First-principles data

crystal & theory & remark & activation barrier from the adsorbed reactant [eV] \\
\hline
the reaction ZnI* → Zn* + I* on Mo(110) & r2SCAN+rVV10//rev-vdW-DF2 & the same calculation in rev-vdW-DF2 missed its lab check; a bond is so stretched that an adsorbate may be little more than its pieces; the path may rise further; the barrier may be far too high, as the path may not begin at the reactant's lowest pose; the path may not begin at the reactant's pose; only an estimate, as no saddle converged & 0.90 \\